Simulation summary

crystal; case; theory; mean lateral stress (at the highest normal stress, tension positive) [GPa]
perfect fcc lattice of iridium; pulled normal to (210) at 0 K with the lateral lattice held and no shear, in its smallest cell, which allows no slip; DFT-r2SCAN; 28.2